DFT results

r2SCAN run on Na3LiB4C4 (P-6m2, No. 187) (remark: doubtful: the cell and its end members may not have kept one structure) finished: mixing enthalpy with respect to P-6m2 NaBC and P-6m2 LiBC = 24.32 meV atom⁻¹